Simulation summary

| Crystal | Symmetry | Theory | J_s [T] |
|---|---|---|---|
| monoclinic Tl2AgCeCl6 | P2_1/c, monoclinic | r²SCAN+U | 0.039 |
| rhombohedral Li3Ce3HfSe8 | R-3m, rhombohedral | r²SCAN+rVV10 | 0.091 |